Calculated properties

When a substrate-free ZrO₂ film 6 cation layers thick, cut parallel to the (010) plane of the monoclinic P21/c crystal (27 Å² surface cell, each side modified by 1 × (−3 O, +2 N)) is calculated with one-shot HSE06 on r2SCAN+rVV10 orbitals and geometries (remark: not checked against measurements), the surface energy γ (mean of both faces, relative to the crystal and free NH3 and H2O at 0 K) is 4.62 J/m², the formation energy relative to bulk monoclinic P21/c and gas-phase NH₃ and H₂O at 0 K is 1287.8 meV per cation, the E_sub per 2 N replacing 3 O (bare film reference, NH₃ source, H₂O by-product, negative if favorable) is 5.560 eV and the change in ionization potential relative to the bare film (from the bulk VBM, averaged over both surfaces) is 0.00 eV.
We ran PBEsol on r2SCAN+rVV10 geometries on a vacuum-separated Hf₀.₅Zr₀.₅O₂ (111) slab containing 3 cation planes and constructed from the non-centrosymmetric orthorhombic structure (space group Pca2_1) (spontaneous polarization along c, Hf and Zr on alternating atomic planes, 1 × 2 lateral cell, positive face gains and negative face loses 1 O²⁻ per 91 Å²) (remark: not checked against measurements) and found that its surface energy γ (mean of both faces) is 1.26 J/m², its energy with respect to the bulk monoclinic (P21/c) phase is 649.2 meV per cation, its total energy of the corresponding bulk phase relative to the bulk m-phase (P21/c) is 55.2 meV per cation, its (E − E_bare)/N for N charge pairs placed on the film's surfaces is -0.290 eV and its vacuum level on the side the polarization points toward minus that on the opposite side is 0.14 eV.
We ran one-shot HSE06 on r2SCAN+rVV10 orbitals and geometries on a c-HfO₂ (111) slab in vacuum (Fm-3m, 2 cation layers) (no adsorbates) (remark: not checked against measurements) and found that its surface energy γ (mean of both faces) is 0.95 J/m², its energy with respect to the bulk monoclinic (P21/c) phase is 890.7 meV per cation and its total energy of the corresponding bulk phase relative to the bulk m-phase (P21/c) is 238.1 meV per cation.
Measurements on Cu (Fm-3m) find a mean surface energy of 1.67 J/m² (solid-vapour, used for boundary data at 1065 C). We ran LDA on rescaled PBEsol geometries on Cu (701) (space group Fm3̄m) (miscut from (100), without reconstruction) (remark: not checked against measurements) and found that its surface energy γ is 2.07 J/m².